At the RPBE-D3//r²SCAN+rVV10 level, Cl2 on hydroxylated α-cristobalite SiO2(101) with 4.9 Q3 silanols per nm² (non-dissociative adsorption, θ = 0.61 nm⁻²) (remark: the same calculation in r2SCAN+rVV10 missed its lab check) shows an Ead (negative values indicate attraction to the surface) of -0.25 eV.